DFT results

With DFT-LDA, we obtain for NaCl-type MgO with 2 Be substituted for Mg per 16 formula units (one quasirandom supercell, relaxed to zero stress, Cm, pseudocubic axes chosen so that a ≤ b ≤ c) (remark: the same calculation in r2SCAN+rVV10 missed its lab check) a soft-mode share of the ionic permittivity along a of 0.14, a soft-mode share of the ionic permittivity along b of 0.14 and a soft-mode share of the ionic permittivity along c of 0.13.